[r2SCAN] trigonal EuCd₂Sb₂(0001) surface (P3̄m1), 22.3 Å film: E_vac − EF = 3.69 eV
[r2SCAN] trigonal ordered Mg₁.₅Cd₀.₅Cu₃Si (P3m1): crystal density = 6.112 g/cm³, nearest-neighbor distance averaged over all atoms = 2.562 Å, length of lattice vector a = 4.999 Å, c-axis length = 7.818 Å, mean separation ⟨d⟩ between magnesium and its 16 closest neighbors = 2.920 Å, mean separation ⟨d⟩ between cadmium and its 16 closest neighbors = 2.924 Å
[r²SCAN+D3(BJ)-ATM] monoclinic Ti₃CuAl₂ (P2/m), neutral aluminum monovacancy (site 2 of 3), 24-atom cell, from the pure elements: formation enthalpy = 3.02 eV
[r²SCAN+SOC] tetragonal CaRhBi₂(100) surface (P4/nmm), 6.8 Å film (remark: doubtful: it includes the strain energy of another functional's geometry): surface energy σ = 0.63 J m⁻²